orthorhombic BaBAsS4 (Pnma) | r2SCAN+rVV10 | me*[010] 0.38 m₀ | electron effective mass me* along the c direction 2.1 m₀ | a-axis electron effective mass 3.1 m₀
TaWSe4 (Pm) | r2SCAN+rVV10 | effective electron mass along c* 0.16 m₀ | a-axis electron effective mass 1.5 m₀ | me*[010] 1.8 m₀
InCrCl4 (C2/c) | r2SCAN+U+rVV10 | effective mass of electrons at an angle of 7° to the normal of the (100) plane 1.9 m₀ | me*[010] 2.0 m₀ | effective electron mass at 7° to the c direction 4.4 m₀
monoclinic Li2HfS3 (C2/c) | r2SCAN meta-GGA | electron mass 4° off the [101] direction 0.30 m₀ | me*[010] 0.37 m₀ | electron mass 2° off the [10−1] direction 1.5 m₀
orthorhombic Ba4GaSbO8 (Cmmm) | r2SCAN meta-GGA | a-axis electron effective mass 0.44 m₀ | me*[010] 0.45 m₀ | electron effective mass me* along the c direction 0.45 m₀
C8H16B2CaN4 (Ccce) | r2SCAN+rVV10 | a-axis electron effective mass 1.7 m₀ | me*[010] 7.9 m₀ | electron effective mass me* along the c direction 8.1 m₀
Rb3Tl2InCl6 (C2/m) | r2SCAN+rVV10 | electron mass 19° off the [10−1] direction 0.64 m₀ | me* perpendicular to that axis 0.46 m₀
orthorhombic PdSiSe (Pca21) | r2SCAN meta-GGA | electron effective mass me* along the c direction 0.12 m₀ | a-axis electron effective mass 0.14 m₀ | me*[010] 0.18 m₀
Ca2MnTiO6 (I4/m) | r2SCAN+U | in-plane electron effective mass m*ab 0.35 m₀
monoclinic Na2Zn3(SeO3)4 (C2/c) | r2SCAN meta-GGA | effective mass of electrons in the [101] direction 1.5 m₀ | electron mass 11° off the [10−1] direction 3.8 m₀ | me*[010] 12 m₀
orthorhombic NaH2SI (Pmma) | r2SCAN+rVV10 | electron effective mass me* along the c direction 0.31 m₀ | me*[010] 0.39 m₀ | a-axis electron effective mass 0.46 m₀
monoclinic Rb3Nd2YO6 (C2/m) | r2SCAN meta-GGA | electron mass 12° off the [101] direction 0.61 m₀ | me*[010] 0.62 m₀ | electron mass 6° off the [10−1] direction 0.65 m₀
monoclinic TlSc5S8 (C2/m) | r2SCAN meta-GGA | effective mass of electrons at an angle of 12° to the normal of the (100) plane 0.63 m₀ | me*[010] 0.66 m₀ | effective electron mass at 12° to the c direction 1.5 m₀
monoclinic Na2TiSb2Se6 (C2/m) | r2SCAN+rVV10 | a-axis electron effective mass 2.3 m₀ | me*[010] 2.5 m₀ | effective electron mass along c* 18 m₀
monoclinic CsHfS3 (C2/c) | r2SCAN+rVV10 | electron effective mass me* along the c direction 0.58 m₀ | me*[010] 4.4 m₀ | electron effective mass perpendicular to the bc plane 5.8 m₀
Sr2Zn2Sb2O (P63/mmc) | r2SCAN meta-GGA | in-plane electron effective mass m*ab 0.21 m₀ | electron effective mass me* along the c direction 0.77 m₀
triclinic C7H12Ag3N3O6S (P-1) | r2SCAN+rVV10 | electron mass 7° off the [01−1] direction 4.0 m₀ | electron effective mass at 22° from the a axis 6.1 m₀ | electron mass 29° off the [1−1−1] direction 12 m₀
Rb2NaHgF6 (I4/mmm) | r2SCAN meta-GGA | in-plane electron effective mass m*ab 2.3 m₀ | electron effective mass me* along the c direction 2.3 m₀
tetragonal PdCrSbO6 (P42nm) | r2SCAN+U | in-plane electron effective mass m*ab 0.81 m₀ | electron effective mass me* along the c direction 4.6 m₀
triclinic La3GdN4 (P1) | r2SCAN meta-GGA | effective mass of electrons in the [111] direction 0.44 m₀ | effective mass of electrons in the [1−10] direction 1.1 m₀ | effective mass of electrons in the [11−1] direction 3.6 m₀
RaEuBr4 (C2/c) | r2SCAN+rVV10 | electron effective mass me* along the c direction 0.33 m₀ | electron effective mass perpendicular to the bc plane 46 m₀
Rb3Ho2YSe6 (C2/m) | r2SCAN+rVV10 | me*[010] 0.46 m₀ | a-axis electron effective mass 0.46 m₀ | effective electron mass along c* 0.68 m₀
triclinic Li2ZnW2O8 (P-1) | r2SCAN meta-GGA | electron mass 13° off the [101] direction 1.2 m₀ | effective mass of electrons at an angle of 25° to the normal of the (100) plane 3.0 m₀ | electron mass 15° off the [011] direction 12 m₀
tetragonal LiLa2CuO2Te2 (P-4m2) | r2SCAN meta-GGA | in-plane electron effective mass m*ab 1.1 m₀ | electron effective mass me* along the c direction 0.92 m₀